Crystal	Space group	Method	Calculated band gap E_g [eV]
YTa3O9	P21/m	HSE06 hybrid DFT	4.97